First-principles data

Calculations on Ga6Mg2Ba (Immm, orthorhombic) with TM yield a computed band-gap energy of 0.00 eV. With r2SCAN+SOC, we obtain for the (10-10) surface plane of Nb2ZrCN2 (P-3m1, trigonal) (10.9 Å film) a near-Fermi-level density of states (DOS, window half-width ≈ 0.2 eV) of 0.327 states/eV per atom. Calculations on In incorporated on the Si sublattice (In_Si) in Rh4YSi2 (P4_2/mnm, tetragonal) (1 in 8) with r²SCAN yield a unit-cell parameter a of 7.634 Å, a lattice constant c of 3.783 Å, a doped-site bond distance d_avg, averaged over the 6 nearest neighbours of 2.608 Å and a relative change in mean atomic volume of 2.418 %. With HSE06+D3, we obtain for a sheet of As2SSe2 (R-3m) (1 layer) a cleavage energy of 0.25 J/m². Calculations on the (001) surface plane of thallous triiodide (Pnma, orthorhombic) (9.6 Å film) with r²SCAN yield a γ_surf of 0.08 J/m². Calculations on In substituting for Pd (11-fold site) in Pd2Si (P31m) (1 in 18) with r2SCAN+rVV10 yield a near-Fermi-level density of states (DOS, window half-width ≈ 0.4 eV) of 0.194 states/eV per atom. Calculations on Ga3Cu3TiHf2 (Amm2, orthorhombic) with PBEsol yield a heat of formation of -0.39 eV atom⁻¹. Calculations on Au4Sn (I4/m) with r²SCAN yield a bulk elastic modulus of 124 GPa.